Relaxed structures from a DFT study of AlH(CH3) adsorbed on Al/Co-terminated CoAl(110) precovered with 3.3 PF3 per nm²

They can include metastable forms and reference structures, such as a clean host or a free molecule. Learned potentials proposed many of the starting structures, and made any amorphous part.

A slab (Al33CCo32F9H4P3), relaxed in rev-vdW-DF2 with the first 32 atoms held:
82
Lattice="9.8332 0 0 -3.2777 9.2708 0 0 0 22.5" pbc="T T F"
Al 0 0 6
Co 2.458 0 6
Al 4.917 0 6
Co 7.375 0 6
Co -0.819 2.318 6
Al 1.639 2.318 6
Co 4.097 2.318 6
Al 6.555 2.318 6
Al -1.639 4.635 6
Co 0.819 4.635 6
Al 3.278 4.635 6
Co 5.736 4.635 6
Co -2.458 6.953 6
Al 0 6.953 6
Co 2.458 6.953 6
Al 4.917 6.953 6
Co 0.819 1.159 8.007
Al 3.278 1.159 8.007
Co 5.736 1.159 8.007
Al 8.194 1.159 8.007
Al 0 3.477 8.007
Co 2.458 3.477 8.007
Al 4.917 3.477 8.007
Co 7.375 3.477 8.007
Co -0.819 5.794 8.007
Al 1.639 5.794 8.007
Co 4.097 5.794 8.007
Al 6.555 5.794 8.007
Al -1.639 8.112 8.007
Co 0.819 8.112 8.007
Al 3.278 8.112 8.007
Co 5.736 8.112 8.007
Al 0.006 0.003 10.017
Co 2.461 -0.001 9.98
Co -0.822 2.325 9.982
Al 1.634 2.318 10.014
Co 4.091 2.316 10.021
Al 6.555 2.317 10.007
Co 0.817 4.636 10.04
Al 3.278 4.641 10.017
Co 5.744 4.635 9.982
Al 8.194 4.634 10.038
Al 4.918 6.949 10.014
Co -2.457 6.951 10.04
Al 0.002 6.955 10.017
Co 2.457 6.955 9.98
Al 1.634 9.264 10.003
Co 4.097 9.264 10.021
Co 0.842 1.171 11.935
Co 4.102 5.819 11.934
Co 0.82 8.113 11.935
Co 5.721 1.137 12.043
Al 8.238 1.153 12.011
Co 7.333 3.417 11.987
Al 4.897 3.516 12.01
Al 1.671 5.8 12.048
Al -1.644 8.145 12.048
Al 3.286 1.14 12.056
Al -0.049 3.471 12.075
Co 2.443 3.464 12.105
Al 6.566 5.745 12.075
Co -0.795 5.829 12.118
Al 3.258 8.113 12.056
Co 5.73 8.093 12.105
H 5.429 0.737 13.489
Al 6.571 2.339 13.931
P 2.468 3.308 14.136
P -0.629 6.065 14.138
P 5.573 8.063 14.136
F 3.179 2.062 14.852
F 0.797 6.045 14.86
F -1.122 7.404 14.858
F 4.16 8.313 14.851
F 1.12 3.21 14.977
F 3.172 4.411 15.036
F 5.932 6.76 14.977
F 6.375 9.095 15.036
F -1.338 5.065 15.143
C 6.571 2.345 15.879
H 6.063 1.458 16.285
H 7.603 2.367 16.262
H 6.058 3.245 16.255

A slab (Al33CCo32F9H4P3), relaxed in rev-vdW-DF2 with the first 32 atoms held:
82
Lattice="9.8332 0 0 -3.2777 9.2708 0 0 0 22.5" pbc="T T F"
Al 0 0 6
Co 2.458 0 6
Al 4.917 0 6
Co 7.375 0 6
Co -0.819 2.318 6
Al 1.639 2.318 6
Co 4.097 2.318 6
Al 6.555 2.318 6
Al -1.639 4.635 6
Co 0.819 4.635 6
Al 3.278 4.635 6
Co 5.736 4.635 6
Co -2.458 6.953 6
Al 0 6.953 6
Co 2.458 6.953 6
Al 4.917 6.953 6
Co 0.819 1.159 8.007
Al 3.278 1.159 8.007
Co 5.736 1.159 8.007
Al 8.194 1.159 8.007
Al 0 3.477 8.007
Co 2.458 3.477 8.007
Al 4.917 3.477 8.007
Co 7.375 3.477 8.007
Co -0.819 5.794 8.007
Al 1.639 5.794 8.007
Co 4.097 5.794 8.007
Al 6.555 5.794 8.007
Al -1.639 8.112 8.007
Co 0.819 8.112 8.007
Al 3.278 8.112 8.007
Co 5.736 8.112 8.007
Co 7.359 0.018 10.011
Al 1.635 2.313 10.013
Co 4.097 2.32 10.023
Al 6.557 2.323 10.017
Co 9.011 2.31 9.978
Co 0.822 4.636 10.023
Al 3.278 4.636 10.041
Al 8.189 4.636 10.015
Co 5.714 4.651 10.006
Co -2.436 6.944 10.011
Co 2.48 6.938 10.006
Al 0.004 6.956 10.016
Al 4.923 6.962 10.015
Co -0.826 9.266 9.979
Al 1.641 9.267 10.015
Al 6.553 9.268 10.002
Co 7.357 3.481 11.925
Co 0.829 8.097 11.925
Co 5.752 8.134 11.924
Al 3.287 1.109 12.003
Co 0.826 1.168 11.976
Al -0.05 3.468 12.002
Al 6.565 5.8 12.037
Al 3.28 8.124 12.036
Co 5.75 1.176 12.115
Al 8.238 1.164 12.105
Co 2.441 3.452 12.078
Al 4.908 3.48 12.055
Co -0.808 5.814 12.113
Al 1.644 5.787 12.053
Co 4.118 5.825 12.122
Al -1.648 8.154 12.105
H 2.56 3.619 13.603
Al 1.504 2.127 13.964
P 5.749 1.173 14.152
P -0.808 5.808 14.15
P 4.178 5.91 14.173
F 4.96 7.048 14.948
F 4.436 1.563 14.977
F 6.742 2.097 14.982
F -0.041 4.668 14.97
F 4.774 4.687 15
F 7.663 5.69 14.964
F 2.824 6.023 15.003
F -0.222 7.028 14.983
F 2.77 9.107 14.962
C 1.408 1.988 15.904
H 1.833 1.03 16.24
H 0.358 2.027 16.233
H 1.957 2.805 16.394

A slab (Al33CCo32F9H4P3), relaxed in rev-vdW-DF2 with the first 32 atoms held:
82
Lattice="9.8332 0 0 -3.2777 9.2708 0 0 0 22.5" pbc="T T F"
Al 0 0 6
Co 2.458 0 6
Al 4.917 0 6
Co 7.375 0 6
Co -0.819 2.318 6
Al 1.639 2.318 6
Co 4.097 2.318 6
Al 6.555 2.318 6
Al -1.639 4.635 6
Co 0.819 4.635 6
Al 3.278 4.635 6
Co 5.736 4.635 6
Co -2.458 6.953 6
Al 0 6.953 6
Co 2.458 6.953 6
Al 4.917 6.953 6
Co 0.819 1.159 8.007
Al 3.278 1.159 8.007
Co 5.736 1.159 8.007
Al 8.194 1.159 8.007
Al 0 3.477 8.007
Co 2.458 3.477 8.007
Al 4.917 3.477 8.007
Co 7.375 3.477 8.007
Co -0.819 5.794 8.007
Al 1.639 5.794 8.007
Co 4.097 5.794 8.007
Al 6.555 5.794 8.007
Al -1.639 8.112 8.007
Co 0.819 8.112 8.007
Al 3.278 8.112 8.007
Co 5.736 8.112 8.007
Co 2.446 0.014 10.007
Co 7.36 0.007 9.995
Co -0.808 2.311 10.005
Al 1.64 2.323 10.014
Co 4.109 2.307 9.995
Al 6.552 2.313 10.012
Co 0.797 4.647 10.01
Al 3.271 4.638 10.016
Co 5.726 4.644 10.005
Al 8.193 4.634 10.038
Co -2.439 6.936 10.01
Co 2.476 6.946 10.007
Al 0.003 6.957 10.018
Al 4.921 6.955 10.014
Al -3.273 9.266 10.016
Al 1.637 9.268 10.008
Co 2.443 3.481 11.925
Co 0.828 8.124 11.925
Co 5.745 8.099 11.925
Al 8.225 1.136 12.014
Co 7.333 3.417 11.981
Al 4.885 3.498 12.014
Al 1.635 5.795 12.041
Al -1.637 8.109 12.041
Co 5.72 1.136 12.078
Co 0.848 1.167 12.111
Al 3.295 1.171 12.059
Al -0.035 3.468 12.063
Co -0.807 5.812 12.133
Co 4.095 5.823 12.111
Al 6.559 5.759 12.063
Al 3.284 8.132 12.059
H 5.435 0.727 13.525
Al 6.586 2.361 13.95
P 0.879 1.157 14.148
P 4.075 5.849 14.148
P -0.801 5.821 14.179
F 2.696 5.785 14.942
F -1.998 9.107 14.942
F -0.436 1.455 15.004
F 1.83 2.136 14.963
F -0.237 4.57 14.99
F 4.795 4.709 15.003
F 7.664 5.936 14.989
F -0.02 6.926 15.002
F 4.678 7.072 14.964
C 6.521 2.265 15.894
H 6.928 1.302 16.239
H 5.48 2.342 16.243
H 7.102 3.073 16.361

A slab (Al33CCo32F9H4P3), relaxed in rev-vdW-DF2 with the first 32 atoms held:
82
Lattice="9.8332 0 0 -3.2777 9.2708 0 0 0 22.5" pbc="T T F"
Al 0 0 6
Co 2.458 0 6
Al 4.917 0 6
Co 7.375 0 6
Co -0.819 2.318 6
Al 1.639 2.318 6
Co 4.097 2.318 6
Al 6.555 2.318 6
Al -1.639 4.635 6
Co 0.819 4.635 6
Al 3.278 4.635 6
Co 5.736 4.635 6
Co -2.458 6.953 6
Al 0 6.953 6
Co 2.458 6.953 6
Al 4.917 6.953 6
Co 0.819 1.159 8.007
Al 3.278 1.159 8.007
Co 5.736 1.159 8.007
Al 8.194 1.159 8.007
Al 0 3.477 8.007
Co 2.458 3.477 8.007
Al 4.917 3.477 8.007
Co 7.375 3.477 8.007
Co -0.819 5.794 8.007
Al 1.639 5.794 8.007
Co 4.097 5.794 8.007
Al 6.555 5.794 8.007
Al -1.639 8.112 8.007
Co 0.819 8.112 8.007
Al 3.278 8.112 8.007
Co 5.736 8.112 8.007
Co 2.453 -0.001 10.024
Al 4.921 0.002 10.016
Al 1.643 2.325 10.009
Co 4.1 2.326 9.979
Al 6.556 2.313 10.016
Co 9.012 2.314 10.022
Al -1.638 4.64 10.015
Co 0.827 4.641 9.978
Al 3.282 4.641 10.001
Co 5.754 4.616 10.011
Al 4.912 6.945 10.019
Al -0.004 6.953 10.017
Co 2.435 6.962 10.011
Co 7.352 6.966 10.008
Co 4.117 9.252 10.007
Al 6.553 9.268 10.038
Co 5.762 1.164 11.925
Co -0.82 5.82 11.925
Co 4.087 5.777 11.925
Al 3.329 1.162 12.006
Al -0.01 3.527 12.002
Co 2.455 3.47 11.971
Al 6.561 5.767 12.041
Al 3.254 8.106 12.041
Al 8.211 1.141 12.057
Co 0.839 1.184 12.058
Al 4.873 3.472 12.105
Co 7.369 3.458 12.112
Al 1.653 5.75 12.108
Al -1.658 8.121 12.062
Co 0.809 8.097 12.113
Co 5.715 8.076 12.133
H 0.617 1.053 13.567
Al 1.769 2.484 13.94
P 7.364 3.36 14.147
P 0.72 8.066 14.149
P 5.533 7.821 14.164
F 7.899 2.05 14.895
F 6.027 6.474 14.866
F 4.101 7.855 14.869
F -0.693 8.127 14.899
F 6.017 3.481 14.984
F 8.21 4.386 15.017
F 1.291 6.842 14.988
F 1.401 9.212 15.014
F 6.237 8.799 15.192
C 1.782 2.509 15.888
H 1.938 1.494 16.285
H 0.812 2.871 16.265
H 2.57 3.168 16.279
